Simulation summary

Formula & Space group & Case & Method & Remark & Average outward movement of the atoms coordinating the defect site [angstrom] & Maximum atomic displacement in the host lattice [angstrom] \\
\hline
MgRh2In & P4/mmm & neutral In vacancy (V_{In}), 32-atom cell & r2SCAN meta-GGA & - & -0.029 & 0.068 \\
Hf4TiCN4 & I4/m & neutral antisite C on the N sublattice (C_{N}), 30-atom cell & r2SCAN meta-GGA & - & -0.026 & 0.062 \\
CaPt5Sb & P-1 & neutral Ca vacancy (V_{Ca}) (18-fold site), 42-atom cell & DFT (PBEsol) & - & 0.025 & 0.262 \\
WRh2Al & P4/mmm & neutral Rh vacancy (V_{Rh}), 32-atom cell & r2SCAN meta-GGA & - & -0.037 & 0.078 \\
ordered W0.5Mo4.5Ge2Si & P1 & neutral Mo vacancy (V_{Mo}) (site 5 of 8), 32-atom cell & r2SCAN meta-GGA & - & -0.049 & 0.189 \\
MgPt3 & I4/mmm & neutral antisite Pt on the Mg sublattice (Pt_{Mg}), 32-atom cell & r2SCAN meta-GGA & - & 0.006 & 0.034 \\
IrIn3 & Cmcm & neutral In vacancy (V_{In}) (12-fold site), 24-atom cell & r2SCAN meta-GGA & - & -0.095 & 0.424 \\
AgTlSn2Cl6 & P1 & neutral Ag-on-Sn antisite (6-fold site), 30-atom cell & DFT (PBEsol) & - & -0.186 & 1.211 \\
Ca2RhPt3Ga4 & P-4m2 & neutral Pt vacancy (V_{Pt}) (4-fold site), 30-atom cell & r2SCAN meta-GGA & - & -0.175 & 0.181 \\
ordered MgPbSe1.5Te0.5 & P1 & neutral Pb vacancy (V_{Pb}) (next to 4 Se and 2 Te), 32-atom cell & r2SCAN meta-GGA & - & 0.059 & 0.161 \\
La3Pd2Ag & R-3c & neutral La vacancy (V_{La}), 24-atom cell & r2SCAN meta-GGA & - & 0.011 & 0.204 \\
Ta2CuAl5 & P4/mmm & neutral Cu vacancy (V_{Cu}), 32-atom cell & r2SCAN meta-GGA & - & -0.005 & 0.024 \\
TiZrCN & R3m & neutral C vacancy (V_{C}), 28-atom cell & r2SCAN meta-GGA & - & 0.110 & 0.153 \\
MgGaSnN3 & Cc & neutral Ga-on-Mg antisite, 36-atom cell & r2SCAN meta-GGA & - & -0.106 & 0.113 \\
ordered HfSSe0.6Te0.4 & Cm & neutral antisite Te on the Se sublattice (Te_{Se}) (site 3 of 3), 30-atom cell & r2SCAN+D3(BJ) & - & 0.042 & 0.046 \\
ordered Cs1.5Rb0.5S & P-4m2 & neutral Cs vacancy (V_{Cs}) (site 3 of 3), 24-atom cell & r2SCAN meta-GGA & - & 0.109 & 0.282 \\
Ni2H & P-3m1 & neutral Ni vacancy (V_{Ni}), 27-atom cell & r2SCAN meta-GGA & - & 0.009 & 0.052 \\
ScCoCuSn & F-43m & neutral Sn-on-Sc antisite, 32-atom cell & r2SCAN meta-GGA & - & -0.072 & 0.092 \\
ordered Al0.8Ga0.2P0.6As0.4 & Cm & neutral antisite As on the P sublattice (As_{P}) (site 1 of 3), 30-atom cell & r2SCAN meta-GGA & - & 0.058 & 0.060 \\
CaZnGe & P-6m2 & neutral Zn vacancy (V_{Zn}) (site 1 of 2), 36-atom cell & r2SCAN meta-GGA & - & -0.043 & 0.101 \\
Mg2Zr3Pd3 & P63/mcm & neutral antisite Zr on the Mg sublattice (Zr_{Mg}), 32-atom cell & r2SCAN meta-GGA & - & 0.004 & 0.076 \\
InGaAsSb & Pmm2 & neutral In-on-As antisite (site 3 of 3), 24-atom cell & r2SCAN meta-GGA & - & 0.117 & 0.159 \\
Ca2VO3 & C2/m & neutral O vacancy (Vac_{O}) (next to 3 Ca and 3 V), 48-atom cell & r2SCAN meta-GGA & - & -0.001 & 0.054 \\
ordered Pb2SnSe2.5Te0.5 & P3m1 & neutral Se vacancy (V_{Se}) (site 5 of 5), 36-atom cell & r2SCAN meta-GGA & - & -0.096 & 0.140 \\
vesignieite BaH2Cu3V2O10 & C2/m & neutral Cu vacancy (Vac_{Cu}) (2-fold site), 36-atom cell & r2SCAN meta-GGA & not the ground state & -0.131 & 0.395 \\
ScRuPtSn & I-4m2 & neutral antisite Ru on the Sc sublattice (Ru_{Sc}), 32-atom cell & r2SCAN meta-GGA & - & -0.051 & 0.110 \\
Ti2ZnGa & P4/mmm & neutral antisite Ga on the Ti sublattice (Ga_{Ti}), 32-atom cell & r2SCAN meta-GGA & - & -0.022 & 0.107 \\
MgPd2As & Pnma & neutral Mg vacancy (V_{Mg}), 32-atom cell & r2SCAN meta-GGA & - & 0.016 & 0.149 \\
MgGa2SnO6 & P-3m1 & neutral antisite Ga on the Mg sublattice (Ga_{Mg}), 40-atom cell & r2SCAN meta-GGA & - & -0.073 & 0.078 \\
Mg14MnGa & P-6m2 & neutral antisite Mn on the Mg sublattice (Mn_{Mg}) (next to 12 Mg), 48-atom cell & r2SCAN meta-GGA & - & -0.057 & 0.064 \\
HfPd2Si2 & I4/mmm & neutral antisite Pd on the Hf sublattice (Pd_{Hf}), 25-atom cell & r2SCAN meta-GGA & - & 0.014 & 0.105 \\
Sr4PbSe5 & I4/m & neutral antisite Pb on the Sr sublattice (Pb_{Sr}), 30-atom cell & HSE06 hybrid DFT & - & -0.004 & 0.020 \\